Zn4CuLi3Pd4Ba4 (R3m) by DFT-PBEsol -> near-Fermi-level density of states (DOS, window half-width ≈ 0.4 eV) 0.518 states/eV per atom, Voigt–Reuss–Hill shear modulus 16.04 GPa, Young's modulus (Voigt–Reuss–Hill average) 42.80 GPa, elastic stiffness constant C11 83.99 GPa, elastic stiffness constant C12 44.60 GPa, elastic stiffness constant C13 21.27 GPa
Nb2TaC (Cmmm) by DFT (LDA) (remark: doubtful: it includes the strain energy of another functional's geometry) -> ΔHf -0.31 eV atom⁻¹
PbCu2Dy (Fm-3m) by DFT (r2SCAN) -> lowest q = 0 optical phonon frequency ν_opt (minus sign if imaginary) 51.29 1/cm
Ba8Cd3Cu3Zn2 (P1) by hybrid DFT (HSE06) -> volume 38.0 Å3/atom
TaYN2 (P3m1), P3m1 order with 12% unlike pairs by SCAN+rVV10 -> near-Fermi-level density of states (DOS, window half-width ≈ 0.4 eV) 0.283 states/eV per atom
Sc2Si4O11 (P-1) by GW (G₀W₀@HSE06) -> theoretical min. direct gap 7.696 eV
Ti4MnAu3 (P4/mmm), on the lattice of Ti4MnCu3 by hybrid DFT (HSE06) -> theoretical energy band gap 0.00 eV
Co3IrZr2Si4 (P-4m2) by DFT-PBEsol -> near-Fermi-level density of states (DOS, window half-width ≈ 0.2 eV) 0.538 states/eV per atom
CrCo2S4 (I-42m) by TM -> magnetic moment per atom 0.39 μB/atom
W4Ta5 (I4/mmm) by DFT-PBEsol -> volume 16.7 Å3/atom
CrCsTe2 (R3m), at 1 GPa by hybrid DFT (HSE06) -> largest on-site spin moment 3.332 μ_B
ZrCaSiGeO7 (P1), -0.8% biaxial strain in the (001) plane by HSEsol -> theoretical min. direct gap 6.406 eV
NbTiZr4N6 (Amm2) by DFT (r2SCAN) -> volume 11.4 Å3/atom
Sn2MgI6 (C2/m) by rev-vdW-DF2 -> theoretical energy band gap 2.06 eV
CdHgTe2 (P63mc) by PET-OMAD-S (machine-learned potential) -> Voigt–Reuss–Hill shear modulus 10.18 GPa, Young's modulus (Voigt–Reuss–Hill average) 28.08 GPa, elastic stiffness constant C11 53.24 GPa, elastic stiffness constant C12 35.03 GPa, elastic stiffness constant C13 27.48 GPa, elastic stiffness constant C33 61.54 GPa
Cr2Cu2Pb2TeS5 (Pm) by DFT-PBEsol (remark: without LO-TO splitting) -> highest Γ-point phonon frequency 299 1/cm
LaNiSn (P63/mmc) by PET-OMat-S (machine-learned potential) -> elastic stiffness constant C44 27.67 GPa, ν (Hill average) 0.422
MAX-phase GaTa2C by DFT-PBEsol -> near-Fermi-level density of states (DOS, window half-width ≈ 0.2 eV) 0.380 states/eV per atom
MgIn2SiSe6 (R-3) by vdW-DF3-opt1 (remark: doubtful: it includes the strain energy of another functional's geometry) -> ΔHf -0.53 eV atom⁻¹
Al2BAs3 (Imm2) by DFT-PBEsol -> lowest q = 0 optical phonon frequency ν_opt (minus sign if imaginary) 88.50 1/cm
ZnRb2F2I2 (I4/mmm) by SevenNet-0 (machine-learned potential) -> lowest q = 0 optical phonon frequency ν_opt (minus sign if imaginary) -187.8 1/cm
Bi3CuAuCo (P-3m1) by DFT-PBEsol -> ΔHf 0.08 eV atom⁻¹
Zn4SnS3Se2 (Imm2) by WC (remark: doubtful: it includes the strain energy of another functional's geometry) -> ΔHf -0.58 eV atom⁻¹
Ru3Ba2O8 (C2/m), -2.4% biaxial strain in the (001) plane by DFT (r2SCAN) -> volume 14.5 Å3/atom
FeAcO6I (P312) by DFT-PBEsol (remark: doubtful) -> ΔHf -1.63 eV atom⁻¹
RbTe (Pbam) by DFT (r2SCAN) -> volume 40.3 Å3/atom
C5H4F2OS2 (C2/c) by DFT (LDA) (remark: doubtful: it includes the strain energy of another functional's geometry) -> ΔHf -0.50 eV atom⁻¹
Sn2ZrSeTe5 (P3m1) by r2SCAN+D3(BJ) -> near-Fermi-level density of states (DOS, window half-width ≈ 0.2 eV) 0.215 states/eV per atom
V2CrMn (Fm-3m) by DFT-PBEsol -> near-Fermi-level density of states (DOS, window half-width ≈ 0.2 eV) 0.622 states/eV per atom, Fermi velocity averaged over the Fermi surface 4.551 10⁵ m/s, Voigt–Reuss–Hill shear modulus 106.0 GPa, Young's modulus (Voigt–Reuss–Hill average) 278.9 GPa, elastic stiffness constant C11 480.2 GPa, elastic stiffness constant C12 138.6 GPa
MgTe (F-43m) by WC -> hole conductivity effective mass (directional harmonic mean) 0.404 m_e
Ga7InSe5S3 (P3m1), -4.5% biaxial strain in the (0001) plane by HSE06+D3 -> theoretical min. direct gap 3.033 eV, strain energy Es 43.02 meV/atom, half-trace of the in-plane stress tensor (compression negative) -5.182 GPa
Ga2In5PSb6 (R3m) by DFT-PBEsol -> volume 31.5 Å3/atom